At the r²SCAN+rVV10 level, HI adsorbed on clean cubic TaN(100) (distorted) (adsorbed without dissociation, 0.65/nm²) (remark: the thin slab distorts; the surface is metastable, as it has a lower form; at best metastable, as a reacted form is lower in r2SCAN+rVV10) shows a slab deformation energy of 0.05 eV, an adsorbate distortion energy of 0.01 eV, an interaction energy between the distorted adsorbate and distorted surface of -0.62 eV, an Ec^nl contribution to E_ads of -0.25 eV, a ΔZPVE upon adsorption of 0.02 eV and a highest adsorbate harmonic frequency of 2068 1/cm. At the r²SCAN+rVV10 level, Zr(NEtMe)4 adsorbed on TiN(111), with a full layer of NH in the places of the next N (adsorbed without dissociation, 0.68/nm²) (remark: an idealized termination) shows a slab deformation energy of 0.03 eV, an adsorbate distortion energy of 0.10 eV, an interaction energy between the distorted adsorbate and distorted surface of -1.09 eV and an Ec^nl contribution to E_ads of -0.81 eV. According to r²SCAN+rVV10, MoO2Cl2 adsorbed on Si(111), with one CH3 on each top Si atom (coverage 0.87 per nm², intact) (remark: the gap nearly closes, so it's sensitive to the cell and method) has a slab deformation energy of 0.00 eV, an adsorbate distortion energy of 0.00 eV, an interaction energy between the distorted adsorbate and distorted surface of -0.37 eV, an Ec^nl contribution to E_ads of -0.23 eV, a ΔZPVE upon adsorption of 0.00 eV and a highest adsorbate harmonic frequency of 1022 1/cm. According to r²SCAN+rVV10, Mo(CO)₆(ads) on dehydrated amorphous SiO₂, 1.4 free OH per 100 Å², strained Si exposed (adsorbed without dissociation, 0.69/nm²) (remark: one small patch, and a learned potential made the glass; the surface is metastable, as it has a lower form) has a slab deformation energy of 0.02 eV, an adsorbate distortion energy of 0.05 eV, an interaction energy between the distorted adsorbate and distorted surface of -0.74 eV and an Ec^nl contribution to E_ads of -0.52 eV. At the r²SCAN+rVV10 level, ZnEt2 adsorbed on hydroxylated anatase TiO2(001), with 4.7 terminal OH per nm² (coverage 0.78 per nm², intact) (remark: the real surface's reconstruction is left out) shows a slab deformation energy of 0.07 eV, an adsorbate distortion energy of 0.07 eV, an interaction energy between the distorted adsorbate and distorted surface of -0.87 eV and an Ec^nl contribution to E_ads of -0.34 eV. At the r²SCAN+rVV10 level, SiH4 adsorbed on zinc-blende ZnS(110), with one H2S for each top Zn, a third of them split into SH and H (coverage 0.82 per nm², intact) (remark: the surface is metastable, as it has a lower form) shows a slab deformation energy of 0.00 eV, an adsorbate distortion energy of 0.00 eV, an interaction energy between the distorted adsorbate and distorted surface of -0.26 eV, an Ec^nl contribution to E_ads of -0.14 eV, a ΔZPVE upon adsorption of 0.04 eV and a highest adsorbate harmonic frequency of 2252 1/cm. At the r²SCAN+rVV10 level, hydroxylated α-Al₂O₃(0001) (15.3 bridging OH per nm²) with adsorbed BBr₃ (adsorbed without dissociation, 0.73/nm²) (remark: a bond of the surface opens) shows a slab deformation energy of 1.66 eV, an adsorbate distortion energy of 2.07 eV, an interaction energy between the distorted adsorbate and distorted surface of -5.34 eV, an Ec^nl contribution to E_ads of -0.41 eV, a ΔZPVE upon adsorption of 0.03 eV and a highest adsorbate harmonic frequency of 972 1/cm. At the r²SCAN+rVV10 level, Ta(NMe2)5 adsorbed on hydroxylated monoclinic HfO2(-111), with 2.3 terminal OH and 2.3 bridging OH per nm² (adsorbed without dissociation, 0.76/nm²) (remark: at best metastable, as a reacted form is lower in r2SCAN+rVV10) shows a slab deformation energy of 0.55 eV, an adsorbate distortion energy of 0.77 eV, an interaction energy between the distorted adsorbate and distorted surface of -2.85 eV and an Ec^nl contribution to E_ads of -1.01 eV. According to r²SCAN+rVV10, SiMe3(NHSiMe3) adsorbed on β-Si3N4(0001) with 6.0 F and 6.0 NH per nm² (adsorbed without dissociation, 0.67/nm²) has a slab deformation energy of 0.01 eV, an adsorbate distortion energy of 0.02 eV, an interaction energy between the distorted adsorbate and distorted surface of -0.61 eV and an Ec^nl contribution to E_ads of -0.44 eV. At the r²SCAN+rVV10 level, atomic hydrogen adsorbate on unpassivated RuO₂(110) (θ = 0.85 nm⁻²) (remark: the slab's magnetism is unchecked; the slab's magnetism is probably much exaggerated) shows a slab deformation energy of 0.44 eV, an interaction energy between the distorted adsorbate and distorted surface of -3.95 eV, an Ec^nl contribution to E_ads of -0.03 eV, a ΔZPVE upon adsorption of 0.30 eV and a highest adsorbate harmonic frequency of 3691 1/cm. At the r²SCAN+rVV10 level, SiCl2 adsorbed on bare CoSi2(111), ending in a Si-Co-Si trilayer (coverage 0.91 per nm², intact) shows a slab deformation energy of 0.16 eV, an adsorbate distortion energy of 0.01 eV, an interaction energy between the distorted adsorbate and distorted surface of -3.07 eV, an Ec^nl contribution to E_ads of -0.32 eV, a ΔZPVE upon adsorption of 0.05 eV and a highest adsorbate harmonic frequency of 563 1/cm. According to r²SCAN+rVV10, Hf(NMe2)4 adsorbed on GaN(0001), with OH on three in four of the top Ga atoms and H2O on the rest (adsorbed without dissociation, 0.95/nm²) (remark: the slab has an unscreened polarization field; the surface is metastable, as it has a lower form; at best metastable, as a reacted form is lower in r2SCAN+rVV10) has a slab deformation energy of 0.10 eV, an adsorbate distortion energy of 0.22 eV, an interaction energy between the distorted adsorbate and distorted surface of -1.10 eV and an Ec^nl contribution to E_ads of -0.68 eV. According to r²SCAN+rVV10, HfCl4 adsorbed on GaAs(100)-(2×2), ending in As dimers with one H each (coverage 0.78 per nm², intact) has a slab deformation energy of 0.09 eV, an adsorbate distortion energy of 0.39 eV, an interaction energy between the distorted adsorbate and distorted surface of -1.38 eV, an Ec^nl contribution to E_ads of -0.43 eV, a ΔZPVE upon adsorption of 0.01 eV and a highest adsorbate harmonic frequency of 371 1/cm. At the r²SCAN+rVV10 level, HBr(ads) on clean W(110) (adsorbed without dissociation, 0.88/nm²) (remark: at best metastable, as a reacted form is lower in r2SCAN+rVV10) shows a slab deformation energy of 0.06 eV, an adsorbate distortion energy of 0.05 eV, an interaction energy between the distorted adsorbate and distorted surface of -0.64 eV, an Ec^nl contribution to E_ads of -0.25 eV, a ΔZPVE upon adsorption of 0.03 eV and a highest adsorbate harmonic frequency of 2007 1/cm. At the r²SCAN+rVV10 level, trimethyl(pyrrolidino)silane adsorbed on Ru(0001), with a full layer of H in fcc hollows (adsorbed without dissociation, 0.99/nm²) shows a slab deformation energy of 0.00 eV, an adsorbate distortion energy of 0.04 eV, an interaction energy between the distorted adsorbate and distorted surface of -0.82 eV and an Ec^nl contribution to E_ads of -0.64 eV. According to r²SCAN+rVV10, O3 adsorbed on Ge(100)-(2×1), with one OH and one H on each dimer, and every OH on the same side of the row (coverage 0.78 per nm², intact) (remark: at best metastable, as a reacted form is lower in r2SCAN+rVV10; a bond of the surface opens) has a slab deformation energy of 2.57 eV, an adsorbate distortion energy of 1.34 eV, an interaction energy between the distorted adsorbate and distorted surface of -5.25 eV, an Ec^nl contribution to E_ads of -0.24 eV, a ΔZPVE upon adsorption of 0.03 eV and a highest adsorbate harmonic frequency of 887 1/cm. At the r²SCAN+rVV10 level, AlEt3 adsorbed on bare Ir(111) (adsorbed without dissociation, 0.98/nm²) (remark: partly dissociated, with a bond stretched by over 18%) shows a slab deformation energy of 0.59 eV, an adsorbate distortion energy of 3.85 eV, an interaction energy between the distorted adsorbate and distorted surface of -7.82 eV and an Ec^nl contribution to E_ads of -0.93 eV. According to r²SCAN+rVV10, HfCp2Cl2 adsorbed on bare Cu2O(111) (coverage 0.81 per nm², intact) (remark: partly dissociated, with a bond stretched by over 18%) has a slab deformation energy of 0.98 eV, an adsorbate distortion energy of 2.10 eV, an interaction energy between the distorted adsorbate and distorted surface of -5.92 eV and an Ec^nl contribution to E_ads of -0.85 eV. According to r²SCAN+rVV10, aniline adsorbed on a free sheet of graphene (adsorbed without dissociation, 0.77/nm²) has a slab deformation energy of 0.00 eV, an adsorbate distortion energy of 0.00 eV, an interaction energy between the distorted adsorbate and distorted surface of -0.55 eV and an Ec^nl contribution to E_ads of -0.35 eV. At the r²SCAN+rVV10 level, W(CO)6 adsorbed on Mo(110), with half a layer of O in threefold hollows (2×1) (coverage 0.89 per nm², intact) (remark: at best metastable, as a reacted form is lower in r2SCAN+rVV10) shows a slab deformation energy of 0.55 eV, an adsorbate distortion energy of 2.29 eV, an interaction energy between the distorted adsorbate and distorted surface of -3.75 eV and an Ec^nl contribution to E_ads of -0.90 eV. According to r²SCAN+rVV10, MoF6 adsorbed on amorphous InGaZnO4 with 6.9 OH per nm² (coverage 0.86 per nm², intact) (remark: one small patch, and a learned potential made the glass; the surface is metastable, as it has a lower form; at best metastable, as a reacted form is lower in r2SCAN+rVV10; a bond of the surface opens) has a slab deformation energy of 4.27 eV, an adsorbate distortion energy of 4.04 eV, an interaction energy between the distorted adsorbate and distorted surface of -10.65 eV and an Ec^nl contribution to E_ads of -0.40 eV. According to r²SCAN+rVV10, hexafluorobutadiene adsorbed on bare β-Ga2O3(010) (coverage 0.73 per nm², intact) (remark: the surface is metastable, as it has a lower form; at best metastable, as a reacted form is lower in r2SCAN+rVV10; a bond of the surface opens) has a slab deformation energy of 4.49 eV, an adsorbate distortion energy of 7.01 eV, an interaction energy between the distorted adsorbate and distorted surface of -14.50 eV and an Ec^nl contribution to E_ads of -0.61 eV. At the r²SCAN+rVV10 level, CO adsorbed on bare NiSi(010), in the setting Pnma, whose b is the shortest axis (coverage 0.89 per nm², intact) (remark: the thin slab distorts; the surface is metastable, as it has a lower form) shows a slab deformation energy of 0.18 eV, an adsorbate distortion energy of 0.01 eV, an interaction energy between the distorted adsorbate and distorted surface of -1.65 eV, an Ec^nl contribution to E_ads of -0.13 eV, a ΔZPVE upon adsorption of 0.07 eV and a highest adsorbate harmonic frequency of 2078 1/cm.